{"formula": "LiSrB3S6", "sg": "Cc", "case": "p-type carriers", "xc": "r2SCAN+SOC", "thermoelectric power (TEP) at 900 K with doping of 1e+18 per cubic centimetre [μV/K]": 750, "thermoelectric power (TEP) at 900 K with doping of 1e+19 per cubic centimetre [μV/K]": 552, "thermoelectric power (TEP) at 900 K with doping of 1e+20 per cubic centimetre [μV/K]": 353, "thermoelectric power (TEP) at 900 K with doping of 1e+21 per cubic centimetre [μV/K]": 155}